Computed values

r2SCAN+D3(BJ)-ATM predicts that Sc4AlInN6 (Pm, No. 6) (remark: doubtful: it includes the strain energy of another functional's geometry) has a mixing energy relative to Sc2InN3 and Sc2AlN3 in the P21/m structure of 28.38 meV/atom.